Computed values

According to r²SCAN, ZrMoN2 [Pmmn, no. 59] (at the lattice parameters of ZrTiN2) has a density of states within about 0.2 eV of the Fermi level of 0.566 states/eV per atom.
According to GGA-PBEsol, YAu2Si2 [I4/mmm, no. 139] has a density of states within about 0.2 eV of the Fermi level of 0.236 states/eV per atom.
At the r²SCAN level, LaNi2PN [Cmcm, no. 63] shows a density of states within about 0.2 eV of the Fermi level of 0.620 states/eV per atom.
At the WC level, Ta3W2Co [P4/mmm, no. 123] shows a density of states within about 0.2 eV of the Fermi level of 0.857 states/eV per atom.
According to SCAN+rVV10, Fe2Si [P-3m1, no. 164] ([0001]–[11-20] shear strain: +0.75%) (remark: doubtful) has a density of states within about 0.2 eV of the Fermi level of 0.268 states/eV per atom, a spin polarisation near the Fermi level of 80.51 % and a largest spin moment on one atom of 2.745 μB.
At the HSE level, MoPd4 [R-3m, no. 166] shows a density of states within about 0.2 eV of the Fermi level of 0.806 states/eV per atom.
At the HSE level, Y2ZnAl [P4/mmm, no. 123] shows a density of states within about 0.2 eV of the Fermi level of 0.463 states/eV per atom and a mean Fermi velocity of 4.683 10⁵ m/s.
At the r2SCAN+rVV10 level, Ru2Co2PtNi [P4/mmm, no. 123] shows a density of states within about 0.2 eV of the Fermi level of 0.990 states/eV per atom, a spin polarisation near the Fermi level of 4.73 % and a largest spin moment on one atom of 2.141 μB.
According to SCAN, ScAg2Ga [P4/mmm, no. 123] has a density of states within about 0.2 eV of the Fermi level of 0.392 states/eV per atom and a mean Fermi velocity of 5.846 10⁵ m/s.
According to PBEsol+SOC, CoPdNi4 [Cmmm, no. 65] has a density of states within about 0.2 eV of the Fermi level of 1.458 states/eV per atom, a largest spin moment on one atom of 1.843 μB and a largest orbital moment on one atom, in size of 0.100 μB.
At the r²SCAN level, SrCuAg [P-6m2, no. 187] shows a density of states within about 0.2 eV of the Fermi level of 0.391 states/eV per atom, a Drude plasma energy (mean over directions) of 5.269 eV, a Drude plasma energy (in the basal plane) of 5.691 eV, a Drude plasma energy (along c) of 4.302 eV, a resistivity times mean free path, ρλ (mean over directions) of 15.35 10⁻¹⁶ Ω m² and a resistivity times mean free path, ρλ (in the basal plane) of 13.38 10⁻¹⁶ Ω m².
According to r²SCAN, ordered In0.5Al0.5Ag3 [P-6m2, no. 187] has a density of states within about 0.2 eV of the Fermi level of 0.291 states/eV per atom.
According to AM05, Mo2IrZn [P4/mmm, no. 123] (at the lattice parameters of Fe2IrZn) has a density of states within about 0.2 eV of the Fermi level of 0.727 states/eV per atom and a mean Fermi velocity of 4.367 10⁵ m/s.
At the r²SCAN level, Ti3SbGa2N2 [P3m1, no. 156] shows a density of states within about 0.2 eV of the Fermi level of 0.452 states/eV per atom.
According to optB88-vdW, Ba2IrZnN [P4/mmm, no. 123] has a density of states within about 0.2 eV of the Fermi level of 0.460 states/eV per atom.
At the r²SCAN level, TiRuPdPt [Pmmm, no. 47] shows a density of states within about 0.2 eV of the Fermi level of 0.796 states/eV per atom, a mean Fermi velocity of 3.764 10⁵ m/s, a Drude plasma energy (mean over directions) of 4.979 eV and a resistivity times mean free path, ρλ (mean over directions) of 8.896 10⁻¹⁶ Ω m².
At the r2SCAN+D3(BJ)+SOC level, Ca2ScAg3 [P4/mmm] shows a density of states within about 0.2 eV of the Fermi level of 0.687 states/eV per atom.
According to GGA-PBEsol, Nb3Pd2 [I4/mmm, no. 139] has a density of states within about 0.2 eV of the Fermi level of 0.744 states/eV per atom, an elastic constant C11 of 354.8 GPa, an elastic constant C12 of 119.3 GPa, an elastic constant C13 of 140.6 GPa, an elastic constant C33 of 356.6 GPa and an elastic constant C44 of 82.26 GPa.
According to r²SCAN, Ta2Au [Fmmm] (on the lattice of Ta2Pd) has a density of states within about 0.2 eV of the Fermi level of 0.612 states/eV per atom and a mean Fermi velocity of 5.265 10⁵ m/s.
According to r²SCAN, Zr2TiSn [P4/mmm, no. 123] has a density of states within about 0.2 eV of the Fermi level of 1.069 states/eV per atom, a mean Fermi velocity of 2.702 10⁵ m/s, a Drude plasma energy (mean over directions) of 3.528 eV, a Drude plasma energy (in the basal plane) of 3.486 eV, a Drude plasma energy (along c) of 3.609 eV and a resistivity times mean free path, ρλ (mean over directions) of 13.70 10⁻¹⁶ Ω m².
According to GGA-PBEsol, rock-salt ZnTe [Fm-3m] has a density of states within about 0.2 eV of the Fermi level of 0.512 states/eV per atom and a mean Fermi velocity of 6.630 10⁵ m/s.
According to r²SCAN, MgTiRuIr [F-43m, no. 216] (biaxial ε_∥ = -1%, (111) plane) has a density of states within about 0.2 eV of the Fermi level of 0.643 states/eV per atom, a mean Fermi velocity of 4.756 10⁵ m/s, an energy relative to the unstrained cell of 3.004 meV/atom and a mean in-plane stress, positive in tension of -3.385 GPa.
According to r2SCAN-L, VB2 [R-3m] (on the lattice of WB2) has a density of states within about 0.2 eV of the Fermi level of 0.578 states/eV per atom and a mean Fermi velocity of 3.758 10⁵ m/s.
At the LDA level, NiCo2Ge2 [P3m1, no. 156] shows a density of states within about 0.2 eV of the Fermi level of 0.827 states/eV per atom.